First-principles data

* amorphous In-Ga-Zn-O (In:Ga:Zn = 2:1:2), nearest metal to an H on metal at an O vacancy holding one H (charge -1; with two electrons trapped on metals): LAK on r2SCAN geometries (remark: such values missed their lab check; a learned potential made the glass; most sites may ionize in a larger cell; some sites include a lasting rearrangement of the glass; most sites are probably less stable than at charge +1) average absolute value of e²qQ/h (C_Q) for ⁷¹Ga at 7 such sites occupied by gallium 19.7 MHz, minimum magnitude of C_Q(⁷¹Ga) over 7 such Ga sites 11.8 MHz, magnitude of the strongest ⁷¹Ga NMR quadrupolar coupling C_Q among 7 such Ga sites 26.0 MHz, SD (1σ) of absolute ⁷¹Ga C_Q values (7 Ga sites) 4.7 MHz, average magnitude of ⁷¹Ga C_Q in GaO_3H_1 environments (4 sites) 20.4 MHz, average magnitude of ⁷¹Ga C_Q in GaO_4H_1 environments (3 sites) 18.8 MHz